Crystal, Symmetry, System, Theory, Result
tetragonal ReAlGe, I4mm, -, DFT (r2SCAN), formation energy from the elements -0.26 eV/atom
rhombohedral BeW₆O₁₂, R3, temperature: 300, DFT (r2SCAN), "κph ∥ c (300 K, BTE, r2SCAN) 19.45 W/mK"
cubic Fe₂CoRu(110) slab, Fm-3m, -, DFT (r2SCAN), surface energy 2.62 J m⁻²
trigonal Hf₄V₃C₃Cl₇F, P3m1, -, DFT (r2SCAN), largest site-resolved magnetic moment 2.38 Bohr magnetons; FM stabilisation energy against the most favourable competing order -109 meV per magnetic atom
Tb4CoFeAlCrO12, P-1, temperature: 300, r²SCAN+rVV10, "four-phonon scattering fraction for heat-carrying modes at 300 K from the Boltzmann transport equation with r2SCAN 4.7 %; MFP below which phonons contribute 50% of κ_lat at 300 K (r²SCAN, BTE) 77.7 nm"
rhombohedral YZrCoNiSb₂, R3m, -, hybrid DFT (HSE06), calculated VBM–CBM gap 0.99 eV
monoclinic Hf₅NbN₆, C2/m, -, DFT (r2SCAN), cell volume per atom 11.5 Å³ per atom
trigonal Sr₂PtInGaAs₃(0001) slab, P3m1, -, DFT (r2SCAN), surface energy 0.83 J m⁻²